Hf2ZrPdNiCuAl3 [Pm, No. 6]; HISS+SOC (remark: doubtful: it includes the strain energy of another functional's geometry); energy of mixing ΔE_mix (reference states: Zr3PdNiCuAl3 and Hf3PdNiCuAl3, both in space group P-6) -1.448 meV atom⁻¹